Computed values

With r2SCAN+rVV10, we obtain for the band of the antisymmetric As-H stretch of AsH2 bonded to Ge (one mode per cell) at the reacting site after the step AsH3(g) → AsH2* + H* (at the two atoms of one dimer (bare Ge and bare Ge)) on otherwise H-covered Si(001)-2×1 (2.4 nm² cell) (remark: the product may have lower forms) an average bond length for the stretching mode of 1.523 Å and an interatomic force constant along the bond axis, from the Cartesian Hessian of 16.7 eV/Å².
With DFT-PBEsol, we obtain for the band of the antisymmetric Hf-Cl stretch of Cl bonded to Hf (mixed with the torsion of OH bonded to Si; one mode per cell) at the reacting site before the step O-HfCl3* + N2H4 → O-HfCl2(NHNH2)* + HCl (earlier: HfCl4 binds at O-H and loses Cl as HCl) on α-cristobalite SiO2(101) surface with 4.9 single silanol groups per nm² (cell area 1.6 nm²) an average bond length for the stretching mode of 2.369 Å.
With DFT-PBEsol, we obtain for the band of the Al-N stretch of NH2 bonded to Al (mixed with the motion of the slab's own bonds; the lower in wavenumber of 2 such; 2 modes per cell) at the reacting site before the step N-H* + Hf(NMe2)4 → N-Hf(NMe2)3* + HNMe2 on AlN(10-10), with one NH2 on each top Al and one H on each top N (0.9 nm² cell) an average bond length for the stretching mode of 1.843 Å.
Calculations on the band of the Hf-O stretch of O bonded to Hf and Si (mixed with the skeletal bend at Si bonded to three C and O; one mode per cell) at the reacting site after the step O-H* + SiMe3Cl → O-SiMe3* + HCl on hydroxylated m-HfO2(-111) (2.3 terminal OH and 2.3 μ-OH per nm²) (cell area 1.3 nm²) with rev-vdW-DF2 (remark: the product may have lower forms) yield an average bond length for the stretching mode of 2.013 Å.
Calculations on the band of the antisymmetric Si-H stretch of SiH3 bonded to Si (one mode per cell) at the reacting site after the step SiH4(g) → SiH3* + H* (at an atom of a step's edge and the lower terrace's nearest (bare Si and bare C); with very narrow terraces) on otherwise H-covered 4H-SiC(000-1) with bilayer steps (cell area 2.6 nm²) with r2SCAN+rVV10 (remark: the product may have lower forms) yield an average bond length for the stretching mode of 1.487 Å and an interatomic force constant along the bond axis, from the Cartesian Hessian of 16.4 eV/Å².
With rev-vdW-DF2, we obtain for the band of the C-H stretch of CH3 bonded to N (the 3rd highest in wavenumber of 3 such; 3 modes per cell) at the reacting site after the step N-H* + SiMe2(NMe2)2 → N-SiMe(NMe2)2* + CH4 on β-Si3N4(0001) surface terminated with 6.0 NH2 and 6.0 NH per nm² (cell area 1.5 nm²) (remark: the product may have lower forms) an average bond length for the stretching mode of 1.114 Å.
Calculations on the band of the symmetric C-H stretch of CH3 bonded to C (3 modes per cell) at the reacting site after the step O-H* + Hf(NEtMe)4 → O-Hf(NEtMe)3* + HNEtMe on Ge(100)-2×1 saturated with one OH and one H per dimer (OH groups aligned on one side of the row) (cell area 1.3 nm²) with rev-vdW-DF2 (remark: the product may have lower forms) yield an average bond length for the stretching mode of 1.103 Å.